First-principles data

We ran rev-vdW-DF2//r²SCAN+rVV10 on the reaction [C7H5O2]* + MoCl5 → Cl* + [C7H5O2]MoCl4 at a full inhibitor layer of benzoic acid (bound by PhCOOH + NH2* → C7H5O2* + NH3; 4.3 per nm²) on a-Si$_3$N$_4$ surface bearing 4.3 NH$_2$ groups and 4.3 NH groups per nm² (1.16 nm² cell) (remark: not checked against measurements; from a constrained structure, not a true saddle; its edge-sharing tetrahedra may be unusually reactive; one patch of a glass that a learned potential made; the slab has a lower form) and found that its transition-state energy referenced to the reactants at infinite separation is 3.69 eV and its surface reaction barrier starting from the adsorbed state is 4.28 eV.
We ran ωB97M-V//r²SCAN+rVV10 on the reaction Ru(tmm)(CO)3 → Ru(tmm)(CO)2* + CO (Ru(tmm)(CO)3 = tricarbonyl(trimethylenemethane)ruthenium) at a full inhibitor layer of butyltrihydroxysilane (bound by Si(nBu)(OH)3 + H* → SiC4H11O2* + H2O; 2.8 per nm²) on amorphous SiO$_2$ surface with an OH density of 4.1 nm⁻² (1.45 nm² cell) (remark: not checked against measurements; from a constrained structure, not a true saddle; one patch of a glass that a learned potential made; the slab has a lower form) and found that its transition-state energy referenced to the reactants at infinite separation is 2.19 eV, its surface reaction barrier starting from the adsorbed state is 2.96 eV and its E$_{TS}$(inhibited) − E$_{TS}$(uninhibited), each at its best site is 1.36 eV.
When the reaction Ru(dmbd)(CO)3 → Ru(CO)3* + dmbd* (Ru(dmbd)(CO)3 = tricarbonyl(2,3-dimethylbutadiene)ruthenium) at a full inhibitor layer of trimethoxy(propyl)silane (bound by Si(nPr)(OMe)3 → SiC5H13O2* + CH3O*; 1.7 per nm²), less one molecule per cell, on TiN(100) (clean surface) (1.78 nm² cell) is calculated with optB88-vdW//r²SCAN+rVV10 (remark: not checked against measurements; an unconfirmed saddle), the transition-state energy referenced to the reactants at infinite separation is -0.52 eV, the surface reaction barrier starting from the adsorbed state is 1.06 eV and the E$_{TS}$(inhibited) − E$_{TS}$(uninhibited), each at its best site is 0.41 eV.
When the reaction Mo(CO)6 → Mo(CO)6* (between the inhibitors) at a full inhibitor layer of C6H6 (bound by C6H6 → C6H5* + ½ H2; 2.6 per nm²) on bare molybdenum(110) (1.54 nm² cell) is calculated with r²SCAN+rVV10 (remark: not checked against measurements; the inhibitors move aside, over an unknown barrier; the top may be a constrained point on the way into the layer), the transition-state energy referenced to the reactants at infinite separation is 0.28 eV and the surface reaction barrier starting from the adsorbed state is 0.84 eV.
When the reaction Ru(EtCp)(NC4H4) → C11H12NRu* + H* (by C-H scission; Ru(EtCp)(NC4H4) = (ethylcyclopentadienyl)(pyrrolyl)ruthenium) on bare copper(111) (0.88 nm² cell) is calculated with r²SCAN+rVV10 (remark: this method missed its lab check on barriers; crowded by its periodic images), the transition-state energy referenced to the reactants at infinite separation is -0.02 eV.
We ran r²SCAN+rVV10 on the reaction Ru(cymene)(chd) → Ru(cymene)* + chd* (Ru(cymene)(chd) = (1,3-cyclohexadiene)(p-cymene)ruthenium) at a full inhibitor layer of aniline (bound by aniline → C6H6N* + ½ H2; 1.9 per nm²) on bare Ru(0001) (1.57 nm² cell) (remark: not checked against measurements; a spectator ligand has slipped on or left its metal; from a constrained structure, not a true saddle) and found that its transition-state energy referenced to the reactants at infinite separation is 1.21 eV, its surface reaction barrier starting from the adsorbed state is 2.41 eV and its E$_{TS}$(inhibited) − E$_{TS}$(uninhibited), each at its best site is 4.02 eV.
When the reaction O-H* + MoCp2H2 → O-MoH2(C5H5)* + CpH (MoCp2H2 = bis(cyclopentadienyl)dihydridomolybdenum) at a full inhibitor layer of aniline (bound by aniline + OH* → C6H6N* + H2O; 4.5 per nm²) on amorphous Al2O3 with 7.2 OH per nm² (1.11 nm² cell) is calculated with rev-vdW-DF2//r²SCAN+rVV10 (remark: not checked against measurements; from a constrained structure, not a true saddle; one patch of a glass that a learned potential made; the slab has a lower form), the transition-state energy referenced to the reactants at infinite separation is 7.48 eV, the surface reaction barrier starting from the adsorbed state is 7.91 eV and the E$_{TS}$(inhibited) − E$_{TS}$(uninhibited), each at its best site is 6.83 eV.
When the reaction [C4H9S]* + MoO2Cl2 → Cl* + [C4H9S]MoO2Cl at a full inhibitor layer of butanethiol (bound by BuSH → C4H9S* + H*; 0.8 per nm²) on bare amorphous HfO$_2$ substrate (1.19 nm² cell) is calculated with rev-vdW-DF2//r²SCAN+rVV10 (remark: not checked against measurements; an unconfirmed saddle; one patch of a glass that a learned potential made), the transition-state energy referenced to the reactants at infinite separation is -0.90 eV and the surface reaction barrier starting from the adsorbed state is 1.19 eV.